Computed values

formula, space group, functional, density of electronic states g(E) within roughly 0.2 eV on either side of the Fermi level [states/eV per atom], mean Fermi speed [10⁵ m/s]
SbGaPAs, Pmm2, DFT-LDA, 0.467, 5.497